First-principles data

1. rhombohedral ordered AlAs<sub>0.6</sub>Sb<sub>0.4</sub> [R3m]: MS0 (remark: doubtful) effective mass of electrons 0.35 m_0
2. triclinic calcium hafnium selenide (CaHfSe<sub>3</sub>) [P-1]: optPBE-vdW (remark: doubtful) effective mass of electrons 0.35 m_0
3. orthorhombic Ba<sub>2</sub>HfOS<sub>3</sub> [Immm]: PBEsol+U effective mass of electrons 0.56 m_0
4. rhombohedral SrMgNH [R3m]: TPSS effective mass of electrons 0.49 m_0
5. tetragonal Zn<sub>2</sub>PbGeP<sub>4</sub> [I-4]: DFT (PBEsol) (remark: doubtful) effective mass of electrons 0.33 m_0
6. triclinic ZnGaAlSeTe<sub>3</sub> [P1]: DFT (PBEsol) effective mass of electrons 0.38 m_0
7. orthorhombic BeCdPo<sub>2</sub> [Pmn2<sub>1</sub>]: DFT (r2SCAN) effective mass of electrons 0.05 m_0
8. ScSbO4 [Cmmm]: DFT (r2SCAN) effective mass of electrons 0.37 m_0
9. orthorhombic titanium orthosilicate [Pnc2]: DFT (PBEsol) effective mass of electrons 2.28 m_0
10. tetragonal cadmium gallium tin arsenide (CdGa<sub>2</sub>SnAs<sub>4</sub>) [I-42m]: hybrid DFT (HSE06) effective mass of electrons 0.03 m_0
11. tetragonal TiSi<sub>3</sub>C<sub>4</sub> [P-4m2]: GFN1-xTB (tight binding) (remark: doubtful) effective mass of electrons 4.82 m_0
12. tetragonal barium tungsten molybdenum oxide (Ba<sub>2</sub>WMoO<sub>8</sub>) [I-4]: DFT (PBEsol) effective mass of electrons 1.88 m_0
13. trigonal VInAsF<sub>6</sub> [P3]: DFT (PBEsol) (remark: doubtful) effective mass of electrons 1.36 m_0
14. tetragonal Fr<sub>2</sub>AgScBr<sub>2</sub>Cl<sub>4</sub> [I4/mmm]: DFT (r2SCAN) (remark: doubtful) effective mass of electrons 0.60 m_0
15. Ca4PBiBr2 [P2/m, no. 10]: DFT-LDA effective mass of electrons 0.23 m_0
16. orthorhombic scandium gallium aluminum nitride (Sc<sub>2</sub>Ga<sub>3</sub>AlN<sub>6</sub>) [Cmmm]: EV93 effective mass of electrons 0.27 m_0
17. BaMg3Se4 [Pm-3m]: DFT (PBEsol) effective mass of electrons 0.10 m_0
18. monoclinic TlInCl<sub>2</sub>F<sub>4</sub> [C2/m]: TASK effective mass of electrons 0.74 m_0
19. trigonal Hf<sub>3</sub>SSe<sub>5</sub> [P31m]: rVV10 effective mass of electrons 0.50 m_0
20. orthorhombic magnesium mercury zinc telluride (MgHgZnTe<sub>3</sub>) [Pmm2]: DFT (r2SCAN) effective mass of electrons 0.11 m_0
21. In3Al4As7 [R3m]: BLYP effective mass of electrons 0.05 m_0
22. tetragonal hafnium zirconium tin oxide (HfZr<sub>2</sub>SnO<sub>8</sub>) [P-42m]: DFT (r2SCAN) effective mass of electrons 1.17 m_0
23. monoclinic strontium tin telluride (SrSn<sub>5</sub>Te<sub>6</sub>) [C2/m]: rev-vdW-DF2 effective mass of electrons 0.13 m_0
24. hexagonal ZrSiC<sub>2</sub> [P6<sub>3</sub>mc]: MS-PBEl effective mass of electrons 0.25 m_0
25. monoclinic rubidium silver zinc sulfide (RbAgZnS<sub>2</sub>) [C2/c]: PBEsol+D3(BJ) effective mass of electrons 0.20 m_0
26. NaLi2Ag3C6 [R32]: DFT (PBEsol) effective mass of electrons 0.36 m_0
27. Rb2Ca2PAs [P4mm]: vdW-DF3-opt1 effective mass of electrons 0.25 m_0
28. trigonal lead strontium sulfide (Pb<sub>2</sub>SrS<sub>3</sub>) [P-3m1]: DFT (PBEsol) effective mass of electrons 0.22 m_0
29. rhombohedral cadmium mercury zinc telluride (Cd<sub>2</sub>HgZn<sub>2</sub>Te<sub>5</sub>) [R3m]: hybrid DFT (HSE06) effective mass of electrons 0.09 m_0
30. monoclinic Mg<sub>3</sub>CdHgSeTe<sub>4</sub> [Cm]: DFT (r2SCAN) effective mass of electrons 0.18 m_0
31. monoclinic GaAlSTe<sub>2</sub> [Cc]: AK13 effective mass of electrons 0.87 m_0
32. monoclinic Zn<sub>2</sub>Ge<sub>2</sub>P<sub>3</sub>As [C2]: DFT (r2SCAN) (remark: doubtful) effective mass of electrons 0.23 m_0